r²SCAN+rVV10 with HSE06 band edges gives Fd-3m YPt2(110) on P3121 Te(10-10) (remark: this method failed a lab check: a barrier's change between two metals on one substrate) a φBn of 0.57 eV and a φBp of -0.16 eV. r²SCAN with HSE06 band edges predicts that a zirconium monoarsenide contact to AlGaN₂ (0001̄) (remark: this method failed its lab check) has a φBn of 0.51 eV and a φBp of 3.67 eV. r²SCAN+rVV10 with HSE06 band edges gives Fe(110) on ZrO2(−111) (baddeleyite structure) a φBn of 1.38 eV. r²SCAN with HSE06 band edges gives a Rh₂Sn contact to silicon (110) (remark: this method failed its lab check) a φBn of 0.78 eV and a φBp of 0.34 eV.